PBEsol run on NbTbBa2O6 (I4/m), (100) surface, film thickness 11.9 Å finished: IP = 3.05 eV
vdW-DF3-opt2 run on Al2GeO5 (Cmcm), (001) surface, film thickness 9.4 Å finished: IP = 8.34 eV
TASK run on Zr3S3Se2Te (Cm), sheet, 1 layer (remark: doubtful) finished: IP = 5.39 eV
r²SCAN run on GaAlS3, neutral Ga-on-Al antisite in a sheet, 20-atom cell finished: IP = 7.03 eV
r²SCAN run on Al2In3N2P3 (R3m), (11-20) surface, film thickness 5.7 Å finished: IP = 5.45 eV
PBEsol run on LaAuSn (F-43m), (110) surface, 4.9 Å film finished: IP = 3.24 eV
HSE06 run on KNa2P (Pmmn), (100) surface, 9.8 Å film finished: IP = 3.31 eV
PBEsol run on SnIn2Se (I-42d), (110) surface, film thickness 9.0 Å finished: IP = 4.57 eV